Calculated properties

Task: estimate the PET-OMat-S (machine-learned potential) result for SrCrPO2 (space group P4/mmm, tetragonal) (at 4 gigapascals).
Answer: volume 14.9 Å³ per atom

Task: estimate the HSE result for SrMg5P4 (space group P-3m1) (remark: doubtful: it includes the strain energy of another functional's geometry).
Answer: formation energy -0.90 eV per atom

Task: estimate the r²SCAN result for CuBiS (space group P1, triclinic).
Answer: density of states within about 0.2 eV of the Fermi level 0.129 states/eV per atom

Q: What does PBEsol+D3(BJ) give for C4H5Cl3O3 (space group P-1) (at 6 GPa)?
A: The hole mass (harmonic mean over directions) is 3.175 m_e.

Q: What does GGA-PBEsol give for Mn13Fe3 (space group Amm2, orthorhombic) ((100)-plane biaxial strain: +2.4%, cell clamped out of plane) (remark: doubtful)?
A: The density of states within about 0.4 eV of the Fermi level is 1.212 states/eV per atom, the spin polarisation near the Fermi level is -9.26 %, the largest spin moment on one atom is 1.751 μB, the energy relative to the unstrained cell is 15.62 meV/atom and the mean in-plane stress, positive in tension is 9.183 GPa.

Q: What does GGA-PBEsol give for Nb2Ga (space group I4/mmm, tetragonal) (at the lattice parameters of Nb2Sn) (remark: doubtful: differences from other cells or methods may come from unequal k-meshes, smearings or other settings)?
A: The bulk modulus is 102 GPa.

Q: What does HSE give for Ag2InGaO4 (space group P-3m1, trigonal)?
A: The volume is 13.4 Å³ per atom.

Q: What does GGA-PBEsol give for Gd4PtHg2Ga (space group Pmmm, orthorhombic) (uniaxial strain ε = -1.5% along [010])?
A: The lowest optical phonon at the zone centre (negative if imaginary) is 13.73 cm⁻¹.

Q: What does rev-vdW-DF2 give for HfZrO4 (space group P-4m2) (+1.2% biaxial strain in the (001) plane)?
A: The mean electron effective mass is 0.85 electron masses.

Task: estimate the HISS result for Mg5S3Te2 (space group Immm, orthorhombic).
Answer: calculated band gap 1.35 eV

Task: estimate the GGA-PBEsol result for CdH12TeO9 (space group R3, rhombohedral).
Answer: shear modulus (Hill average) 15.77 GPa, Young's modulus (Hill average) 41.76 GPa, elastic constant C11 75.77 GPa, elastic constant C12 39.54 GPa and elastic constant C13 19.41 GPa

Q: What does SOGGA give for Ag2SnSSe2 (space group Cmc2_1, orthorhombic) (+2.25% [010]/[100] shear strain)?
A: The energy relative to the unstrained cell is 0.480 meV/atom and the shear stress is 0.274 GPa.

Q: What does r²SCAN give for Hf4Cu3 (space group I4/mmm, tetragonal)?
A: The calculated band gap is 0.00 eV.

Q: What does optB88-vdW give for Pb2Ti4O9F2 (space group C2/m, monoclinic)?
A: The mean electron effective mass is 1.73 electron masses.

Q: What does PET-OMat-S (machine-learned potential) give for HgScAu (space group P-62m, hexagonal)?
A: The lowest optical phonon at the zone centre (negative if imaginary) is 47.64 cm⁻¹.

Q: What does PET-OMat-S (machine-learned potential) give for Ru2AgCu5 (space group P3m1) (+3% uniaxial strain along [0001], other dimensions held)?
A: The energy relative to the unstrained cell is 8.615 meV/atom and the uniaxial stress, positive in tension is 6.699 GPa.